Q: What does rev-vdW-DF2 give for the reaction TiCl4(g) + 52/9 [Al(CH3)2Cl]2(g) + 13/2 H2(g) → Al3Ti(s) + 13/9 Al(CH3)3(g) + 52/9 Al(CH3)Cl2(g) + 4/3 AlCl3(g) + 13 CH4(g) (remark: this method missed its lab check, putting depositions too far uphill)?
A: The ΔE_elec of reaction is -1.03 eV, the reaction free energy at 200 °C with each gas at 1 bar is -5.69 eV, the reaction free energy at 300 °C with each gas at 1 bar is -6.78 eV and the reaction free energy at 400 °C with each gas at 1 bar is -7.81 eV.

Q: What does r2SCAN with HSE06 band edges + a polaron self-interaction correction give for Na_Al in indium aluminum nitride InAl7N8 in #8 (an ordered alloy, on the 2a site with 4 N neighbours at a mean 1.91 Å) (remark: the host's gap may be too narrow)?
A: The (−/2−) double acceptor level above the valence band is 2.02 eV and the (−/2−) double acceptor level below the conduction band is 2.51 eV.

Task: estimate the rev-vdW-DF2 with HSE06 band edges result for K_i in α-alumina (with the pure elements as reservoirs) (remark: a lower state may be missing; not checked against measurements).
Answer: defect formation energy at mid-gap 9.34 eV and stable charge state q at midgap EF 1 e

Q: What does HSE06 (relaxed in HSE06) give for interstitial O in amorphous In-Zn oxide (In:Zn = 2:1) (at a site where it rests at charge 0 as a peroxide ion, with O bonded to In at 2.07 Å, In at 2.37 Å, and O bonded to Zn at 2.02 Å, In at 2.26 Å, In at 2.28 Å) (remark: a learned potential made the glass; not checked against measurements, and a related check on crystals missed; the RPA puts such levels lower in energy; one site in one model; includes a lasting rearrangement of the glass)?
A: The (0/2−) transition level below the conduction band is 0.84 eV.